Calculated properties

crystal, case, method, remark, result
dissociation of adsorbed C2H2 into 2 adsorbed CH on Rh(111) at a N precoverage of 4.0 nm⁻², slab cell with a surface area of 1.01 nm², RPBE//rev-vdW-DF2, the saddle has no imaginary mode on a rigid slab; DFT didn't follow the whole path, barrier height from the adsorbed reactant to the transition state 0.68 eV; activation barrier for the back reaction starting from separately adsorbed products 0.79 eV
dissociation of adsorbed cyclo[C(CHCH)CHCHCHCH] into cyclo[C(CHC)CHCHCHCH]* and H* on Ru(10-11), -, r2SCAN+rVV10//rev-vdW-DF2, the same calculation in rev-vdW-DF2 missed its lab check, barrier height from the adsorbed reactant to the transition state 0.40 eV
dissociation of adsorbed CH3C(C)CCH2 into adsorbed CH3CC and adsorbed CH2C on the Ru/Si-terminated (110) surface of CsCl-type RuSi, -, r2SCAN+rVV10//rev-vdW-DF2, the same calculation in rev-vdW-DF2 missed its lab check, barrier height from the adsorbed reactant to the transition state 1.15 eV
COH* → OH* + C* on Si-terminated CoSi2(111), -, rev-vdW-DF2, this method missed its lab check, barrier height from the adsorbed reactant to the transition state 0.96 eV
the reaction Si(CH3)2(OH)* → Si(CH3)2* + OH* on Mo(110), -, rev-vdW-DF2, this method missed its lab check, barrier height from the adsorbed reactant to the transition state 0.49 eV
dissociation of adsorbed SiHBr3 into SiHBr2* and Br* on Si-terminated t-MoSi2(112) (tetragonal), -, optB88-vdW//rev-vdW-DF2, the same calculation in rev-vdW-DF2 missed its lab check, "barrier height from the adsorbed reactant to the transition state 0.46 eV; apparent activation barrier, referenced to the gas-phase reactant -0.16 eV"
the reaction Rh(C2H4)Cl2* → RhCl2* + C2H4* on Al/Rh-terminated RhAl(110), -, RPBE//rev-vdW-DF2, DFT didn't follow the whole path, barrier height from the adsorbed reactant to the transition state 0.71 eV
the reaction HCN* → CH* + N* on Si-terminated PtSi(011) (axes b < a < c), -, r2SCAN+rVV10//rev-vdW-DF2, the same calculation in rev-vdW-DF2 missed its lab check; the surface itself rearranges; a much lower path may exist, "barrier height from the adsorbed reactant to the transition state 2.11 eV; apparent activation barrier, referenced to the gas-phase reactant 0.72 eV"
reaction Ti(CH3CH(CH3)O)2* → Ti(CH3CH(CH3)O)(CH3C(CH3)O)* + H* on N/Ti-terminated TiN(100), -, RPBE//rev-vdW-DF2, "the barrier may be too low, as DFT didn't follow the whole path; the top lies below the separated reactants or products", barrier height from the adsorbed reactant to the transition state 0.88 eV
reaction Ir(MeCp)(cod)* → Ir(cyclo[C(CH2)CHCHCHCH])(cod)* + H* on Ir(111) precovered with 0.6 (MeCp) per nm², "1.61 nm² cell, cod: 1,5-cyclooctadiene", rev-vdW-DF2, this method missed its lab check on clean surfaces' barriers, barrier height from the adsorbed reactant to the transition state 0.73 eV
*SiBr3CH3 → *SiBr3 + *CH3 on the Si-terminated (10-12) facet of NbSi2, -, optB88-vdW//rev-vdW-DF2, "the same calculation in rev-vdW-DF2 missed its lab check; only an estimate, as no saddle converged; further bonds break past the saddle", "barrier height from the adsorbed reactant to the transition state 1.33 eV; apparent activation barrier, referenced to the gas-phase reactant 0.76 eV"
the reaction CH2NH2* → CH2* + NH2* on Al-terminated θ-CuAl2(001), -, RPBE//rev-vdW-DF2, -, barrier height from the adsorbed reactant to the transition state 1.31 eV
the reaction TaBr* → Ta* + Br* on N-terminated ε-TaN(10-11), -, RPBE//rev-vdW-DF2, -, barrier height from the adsorbed reactant to the transition state 0.77 eV
CH3O(ads) → HCHO(ads) + H(ads) on Si-terminated IrSi(011) (axes b < a < c), -, r2SCAN+rVV10//rev-vdW-DF2, the same calculation in rev-vdW-DF2 missed its lab check, barrier height from the adsorbed reactant to the transition state 1.17 eV
the reaction SiBr2I* → SiBr2* + I* on Si-terminated tetragonal WSi2(112), -, RPBE//rev-vdW-DF2, -, barrier height from the adsorbed reactant to the transition state 0.41 eV
surface reaction NH(ads) → H(ads) + N(ads) on Al/Sc-terminated Al3Sc(111), -, optB88-vdW//rev-vdW-DF2, the same calculation in rev-vdW-DF2 missed its lab check, barrier height from the adsorbed reactant to the transition state 1.71 eV
SiH2F2(a) → SiHF2(a) + H(a) on the Si-terminated (10-12) face of TaSi2, -, rev-vdW-DF2, this method missed its lab check, "barrier height from the adsorbed reactant to the transition state 0.09 eV; apparent activation barrier, referenced to the gas-phase reactant -0.72 eV"
surface reaction BO_ad → B_ad + O_ad on the Ni termination of δ-Ni2Si(100) (unit cell with b < a < c), -, rev-vdW-DF2, this method missed its lab check, barrier height from the adsorbed reactant to the transition state 2.06 eV
the reaction CCCHO* → CCCO* + H* on Cu(111), -, rev-vdW-DF2, this method missed its lab check, barrier height from the adsorbed reactant to the transition state 1.12 eV
splitting of surface-bound NO into adsorbed nitrogen and oxygen atoms on Ni(111), -, rev-vdW-DF2, this method missed its lab check, barrier height from the adsorbed reactant to the transition state 1.33 eV
the reaction AlFI2* → AlFI* + I* on Al-terminated γ-TiAl(110), -, rev-vdW-DF2, this method missed its lab check, "barrier height from the adsorbed reactant to the transition state 0.16 eV; apparent activation barrier, referenced to the gas-phase reactant -2.19 eV"
"HN(CH3)2(ads) → N(CH3)2(ads) + H(ads) on Si-terminated RhSi(011) (MnP type, axes b < a < c)", -, rev-vdW-DF2, this method missed its lab check, "barrier height from the adsorbed reactant to the transition state 0.84 eV; apparent activation barrier, referenced to the gas-phase reactant -0.76 eV"
the reaction HCHO* → HCO* + H* on Si-terminated C49-TiSi2(021) (axes a < c < b), -, optB88-vdW//rev-vdW-DF2, the same calculation in rev-vdW-DF2 missed its lab check; the surface itself rearranges, barrier height from the adsorbed reactant to the transition state 1.18 eV
the reaction Hf(NH)Cl4* → HfCl4* + NH* on Hf/N-terminated HfN(100), -, r2SCAN+rVV10//rev-vdW-DF2, "the same calculation in rev-vdW-DF2 missed its lab check; the program warned about an electronic state; the barrier may be too low, as DFT didn't follow the whole path", barrier height from the adsorbed reactant to the transition state 2.12 eV